Calculated properties

Crystal & Symmetry & System & Theory & Remark & Surface energy σ [J/m2] \\
\hline
NbFeNi2 & I4/mmm & (100) surface, 9.0 Å film & HSEsol & doubtful: it includes the strain energy of another functional's geometry & 2.6 \\
BaSr & I41/amd & (110) surface, 10.1 Å film & WC & - & 0.6 \\